According to DFT (r2SCAN), chlorine trapped by the oxygen vacancy in RuO$_2$ in P4$_2$/mnm, no. 136 (remark: not checked against measurements; run without spin, though r2SCAN would give the crystal moments) has a log10 of the vacancies per host atom needed to trap half of the Cl (100 °C) of -86.4, a log10 of the vacancies per host atom needed to trap half of the Cl (400 °C) of -47.8 and a log10 of the vacancies per host atom needed to trap half of the Cl (800 °C) of -29.9.

At the PBEsol on rescaled r2SCAN geometries level, chlorine trapped by the tungsten vacancy in WSi$_2$ in I4/mmm, no. 139 (remark: not checked against measurements) shows a log10 of the vacancies per host atom needed to trap half of the Cl (100 °C) of -78.2, a log10 of the vacancies per host atom needed to trap half of the Cl (400 °C) of -43.6 and a log10 of the vacancies per host atom needed to trap half of the Cl (800 °C) of -27.5.

At the PBEsol on rescaled r2SCAN geometries level, chlorine trapped by the silicon vacancy in Mo$_3$Si in Pm-3n, no. 223 (remark: not checked against measurements) shows a log10 of the vacancies per host atom needed to trap half of the Cl (100 °C) of -86.3, a log10 of the vacancies per host atom needed to trap half of the Cl (400 °C) of -48.5 and a log10 of the vacancies per host atom needed to trap half of the Cl (800 °C) of -31.0.

According to RPBE on rescaled r2SCAN geometries, chlorine trapped by the titanium vacancy in TiSi$_2$ in Cmcm, no. 63 (remark: not checked against measurements) has a log10 of the vacancies per host atom needed to trap half of the Cl (100 °C) of -38.9, a log10 of the vacancies per host atom needed to trap half of the Cl (400 °C) of -22.0 and a log10 of the vacancies per host atom needed to trap half of the Cl (800 °C) of -14.2.